Simulation summary

Q: What does r²SCAN give for BaMo2O5(SeO3)2 (Cmc21)?
A: The highest polar LO phonon frequency is 986 cm⁻¹.

Task: estimate the r2SCAN+rVV10 result for Cs2PtCl4 (P4/mmm) (at 300 K).
Answer: third- to second-order force ratio F_3/F_2 in percent at classical thermal displacements 25, percentage of the inverse lifetime of heat-carrying phonons due to four-phonon collisions 15 and percentage of lattice thermal conductivity from wave-like tunnelling 11